[DFT (r2SCAN)] HfTiZr₂O₈ (P1, no. 1) (remark: doubtful: it includes the strain energy of another functional's geometry): enthalpy of mixing ΔH_mix from the P21 end members HfZrO₄ and TiZrO₄ = -3.033 meV/atom
[DFT-LDA] CsRb (Pm-3m, no. 221), (110) facet, 12.2 Å film: work function φ = 0.93 eV
[DFT (PBE)] Hg₂ZnSeTe₂ (I-4m2, no. 119), (100) facet, 4.5 Å film: average nearest-neighbor distance = 2.628 Å, film thickness (nucleus to nucleus) = 2.843 Å, smallest interatomic separation = 2.598 Å
[DFT (PBEsol)] Ba3SrSi4N8 (Cm): density = 5.074 g/cm³, average nearest-neighbor distance = 1.987 Å, unit-cell parameter a = 11.30 Å, lattice parameter b = 5.589 Å, unit cell dimension c = 7.506 Å, ∠(a, c) of the conventional cell = 90.84 °
[DFT (r2SCAN)] Si2CGe (I-42d), (110) surface, 3.5 Å film: E_vac − E_CBM = 4.25 eV
[DFT (PBE)] ZrTi3O8 (P1): lattice parameter b = 5.669 Å, unit cell dimension c = 7.710 Å, density = 4.037 g/cm³, average distance d_avg from Zr to the 6 nearest atoms = 2.082 Å
[B3LYP] ZnSn₃O₄ (I4mm, no. 107): computed minimum vertical band gap = 3.244 eV
[DFT-LDA] GaAlNP (Pmm2, no. 25), selenium atom occupying a phosphorus lattice site (Se_{P}), 1 in 8: average DOS within approximately ±0.4 eV of the Fermi level = 0.072 states/eV per atom